Calculated properties

| Crystal | Space group | Case | Method | Remark | Result |
|---|---|---|---|---|---|
| Ga<sub>4</sub>ScLuLa<sub>2</sub> | P4/mmm | - | DFT-LDA | - | density of states within about 0.2 eV of the Fermi energy 0.629 states/eV per atom |
| rock-salt VN | Fm-3m | at 8 GPa | r²SCAN-L | - | density of states within about 0.2 eV of the Fermi energy 0.833 states/eV per atom; mean magnitude of the group velocity on the Fermi surface 4.283 10⁵ m/s |
| GaIr<sub>4</sub>Sc<sub>5</sub> | P4/mmm | - | DFT (PBEsol) | doubtful | density of states within about 0.2 eV of the Fermi energy 0.292 states/eV per atom |
| MoNb<sub>2</sub>Se<sub>4</sub>Te<sub>2</sub> | P3m1 | - | r²SCAN+rVV10 | - | density of states within about 0.2 eV of the Fermi energy 0.756 states/eV per atom |